First-principles data

1. Mn3ZnC (Pm-3m): DFT-r2SCAN highest phonon frequency 661 cm-1, mean phonon frequency 269 cm-1, Debye temperature of the mean phonon frequency 515 K, widest phonon gap 247 cm-1, zero point energy 50.0 meV/atom, isochoric specific heat at 298 K 0.434 J/(g K)
2. Pb2Bi2Te5 (P-3m1): r2SCAN+rVV10 (remark: may be too low, without LO-TO splitting) highest phonon frequency 139 cm-1
3. ScFe2Si2 (Pbcm): DFT-r2SCAN (remark: may be too low, without LO-TO splitting) highest phonon frequency 507 cm-1
4. Ti2In5 (P4/mbm): DFT-r2SCAN highest phonon frequency 245 cm-1, mean phonon frequency 133 cm-1, Debye temperature of the mean phonon frequency 256 K, widest phonon gap 0 cm-1, zero point energy 24.8 meV/atom, isochoric specific heat at 298 K 0.251 J/(g K)
5. SrCuScTe2Se (Cmcm): r2SCAN+rVV10 highest phonon frequency 253 cm-1, highest longitudinal phonon frequency at gamma 253 cm-1, mean phonon frequency 123 cm-1, Debye temperature of the mean phonon frequency 237 K, widest phonon gap 0 cm-1, zero point energy 22.9 meV/atom
6. Ca6PtO8 (Fm-3m): DFT-r2SCAN highest phonon frequency 582 cm-1, highest longitudinal phonon frequency at gamma 582 cm-1, mean phonon frequency 317 cm-1, Debye temperature of the mean phonon frequency 608 K, widest phonon gap 0 cm-1, zero point energy 58.9 meV/atom
7. MgAgAs-type ScAuSn: DFT-r2SCAN (remark: may be too low, without LO-TO splitting) highest phonon frequency 245 cm-1
8. In5As3S3 (Pmm2): r2SCAN+rVV10 highest phonon frequency 378 cm-1, highest longitudinal phonon frequency at gamma 378 cm-1, mean phonon frequency 165 cm-1, Debye temperature of the mean phonon frequency 317 K, widest phonon gap 24 cm-1, zero point energy 30.7 meV/atom
9. TlBi2Cl7 (P-1): r2SCAN+rVV10 highest phonon frequency 286 cm-1, highest longitudinal phonon frequency at gamma 284 cm-1, mean phonon frequency 124 cm-1, Debye temperature of the mean phonon frequency 239 K, widest phonon gap 0 cm-1, zero point energy 23.1 meV/atom
10. CaW2O6 (C2/m): r2SCAN+U highest phonon frequency 786 cm-1, highest longitudinal phonon frequency at gamma 776 cm-1, mean phonon frequency 368 cm-1, Debye temperature of the mean phonon frequency 706 K, widest phonon gap 18 cm-1, zero point energy 68.4 meV/atom
11. zinc-blende BeO: DFT-r2SCAN highest phonon frequency 1107 cm-1, highest longitudinal phonon frequency at gamma 1107 cm-1, mean phonon frequency 634 cm-1, Debye temperature of the mean phonon frequency 1216 K, widest phonon gap 54 cm-1, zero point energy 117.9 meV/atom; vs observed: BeO (P63mc): zone-centre LO phonon 32.7 THz, or 1090 cm⁻¹, Debye temperature 1173 K (approximate)
12. MgNiO2 (I41/amd): r2SCAN+U highest phonon frequency 646 cm-1, highest longitudinal phonon frequency at gamma 646 cm-1, mean phonon frequency 364 cm-1, Debye temperature of the mean phonon frequency 699 K, widest phonon gap 0 cm-1, zero point energy 67.7 meV/atom
13. SiS (Cmc21): r2SCAN+rVV10 highest phonon frequency 597 cm-1, mean phonon frequency 305 cm-1, Debye temperature of the mean phonon frequency 585 K, widest phonon gap 0 cm-1, zero point energy 56.7 meV/atom, isochoric specific heat at 298 K 0.671 J/(g K)
14. Rb3V2Br9 (P63/mmc): r2SCAN+U+rVV10 highest phonon frequency 299 cm-1, highest longitudinal phonon frequency at gamma 299 cm-1, mean phonon frequency 109 cm-1, Debye temperature of the mean phonon frequency 208 K, widest phonon gap 60 cm-1, zero point energy 20.2 meV/atom
15. Al6Ge5 (R-3c): DFT-r2SCAN highest phonon frequency 357 cm-1, highest longitudinal phonon frequency at gamma 348 cm-1, mean phonon frequency 205 cm-1, Debye temperature of the mean phonon frequency 392 K, widest phonon gap 15 cm-1, zero point energy 38.1 meV/atom
16. Ta4Co2N (Fd-3m): DFT-r2SCAN highest phonon frequency 599 cm-1, mean phonon frequency 217 cm-1, Debye temperature of the mean phonon frequency 417 K, widest phonon gap 292 cm-1, zero point energy 40.4 meV/atom, isochoric specific heat at 298 K 0.182 J/(g K)
17. BaIrO5 (P-1): DFT-r2SCAN (remark: may be too low, without LO-TO splitting) highest phonon frequency 799 cm-1
18. CoGe2 (Cmce): DFT-r2SCAN highest phonon frequency 294 cm-1, mean phonon frequency 182 cm-1, Debye temperature of the mean phonon frequency 349 K, widest phonon gap 18 cm-1, zero point energy 33.8 meV/atom, isochoric specific heat at 298 K 0.342 J/(g K)
19. LiCrSnS4 (Imma): DFT-r2SCAN highest phonon frequency 421 cm-1, highest longitudinal phonon frequency at gamma 413 cm-1, mean phonon frequency 247 cm-1, Debye temperature of the mean phonon frequency 474 K, widest phonon gap 0 cm-1, zero point energy 46.0 meV/atom
20. Ge2P2S6 (P21/c): DFT-r2SCAN highest phonon frequency 588 cm-1, highest longitudinal phonon frequency at gamma 588 cm-1, mean phonon frequency 245 cm-1, Debye temperature of the mean phonon frequency 470 K, widest phonon gap 94 cm-1, zero point energy 45.6 meV/atom
21. YMgCuP2 (P3m1): DFT-r2SCAN highest phonon frequency 411 cm-1, highest longitudinal phonon frequency at gamma 407 cm-1, mean phonon frequency 211 cm-1, Debye temperature of the mean phonon frequency 405 K, widest phonon gap 0 cm-1, zero point energy 39.3 meV/atom
22. KYO2 (R-3m): DFT-r2SCAN highest phonon frequency 543 cm-1, highest longitudinal phonon frequency at gamma 543 cm-1, mean phonon frequency 264 cm-1, Debye temperature of the mean phonon frequency 507 K, widest phonon gap 0 cm-1, zero point energy 49.2 meV/atom
23. Ba5Bi2O2 (P4/mmm): r2SCAN+rVV10 highest phonon frequency 356 cm-1, mean phonon frequency 112 cm-1, Debye temperature of the mean phonon frequency 214 K, widest phonon gap 22 cm-1, zero point energy 20.7 meV/atom, isochoric specific heat at 298 K 0.191 J/(g K)
24. Li2RhIn (F-43m): DFT-r2SCAN highest phonon frequency 407 cm-1, mean phonon frequency 225 cm-1, Debye temperature of the mean phonon frequency 431 K, widest phonon gap 100 cm-1, zero point energy 41.8 meV/atom, isochoric specific heat at 298 K 0.383 J/(g K)
25. Pb4Zr3TiO12 (P1): DFT-r2SCAN highest phonon frequency 800 cm-1, mean phonon frequency 282 cm-1, Debye temperature of the mean phonon frequency 541 K, widest phonon gap 93 cm-1, zero point energy 52.4 meV/atom, isochoric specific heat at 298 K 0.308 J/(g K)
26. MoRu7 (P-6m2): DFT-r2SCAN highest phonon frequency 264 cm-1, mean phonon frequency 193 cm-1, Debye temperature of the mean phonon frequency 371 K, widest phonon gap 0 cm-1, zero point energy 36.0 meV/atom, isochoric specific heat at 298 K 0.231 J/(g K)
27. LiScSe2 (R-3m): DFT-r2SCAN highest phonon frequency 337 cm-1, highest longitudinal phonon frequency at gamma 337 cm-1, mean phonon frequency 168 cm-1, Debye temperature of the mean phonon frequency 323 K, widest phonon gap 0 cm-1, zero point energy 31.3 meV/atom
28. Ba2Nb5O9 (P4/mmm): DFT-r2SCAN (remark: may be too low, without LO-TO splitting) highest phonon frequency 674 cm-1
29. NaNbSe2 (P63/mmc): DFT-r2SCAN highest phonon frequency 310 cm-1, highest longitudinal phonon frequency at gamma 310 cm-1, mean phonon frequency 181 cm-1, Debye temperature of the mean phonon frequency 347 K, widest phonon gap 0 cm-1, zero point energy 33.6 meV/atom
30. RaN2 (C2/c): DFT-r2SCAN highest phonon frequency 1538 cm-1, mean phonon frequency 332 cm-1, Debye temperature of the mean phonon frequency 637 K, widest phonon gap 1024 cm-1, zero point energy 61.8 meV/atom, isochoric specific heat at 298 K 0.241 J/(g K)
31. Fe2GeS4 (Pnma): DFT-r2SCAN highest phonon frequency 425 cm-1, highest longitudinal phonon frequency at gamma 425 cm-1, mean phonon frequency 210 cm-1, Debye temperature of the mean phonon frequency 404 K, widest phonon gap 44 cm-1, zero point energy 39.1 meV/atom
32. ScRhSi (Pnma): DFT-r2SCAN highest phonon frequency 402 cm-1, mean phonon frequency 226 cm-1, Debye temperature of the mean phonon frequency 434 K, widest phonon gap 44 cm-1, zero point energy 42.1 meV/atom, isochoric specific heat at 298 K 0.381 J/(g K)